First-principles data

Formula & Case & Functional & Remark & Lower end of the estimated range of log10 of the TiN(100) versus HfO2 uptake-rate ratio at 350 °C & Upper limit of log10 of the uptake rate on TiN(100) over that on HfO2 at 350 °C \\
\hline
bare TiN(100) versus amorphous HfO2 with 6.7 OH per nm² & initial uptake of (cyclopentadienyl)tris(dimethylamido)zirconium with no inhibitor, precursor at 10 Pa & transition-state theory on rev-vdW-DF2//r2SCAN+rVV10 (no better than guessing on published processes) & this method missed its lab check on sticking probabilities; first steps on ideal surfaces, not a film's selectivity; one patch of a glass that a learned potential made; the limits are for a further step that takes 1 s or no time; this approach missed its lab check on selectivity; uptake on HfO2 may be too high; uptake on TiN(100) may be too high & -3.5 & -2.5 \\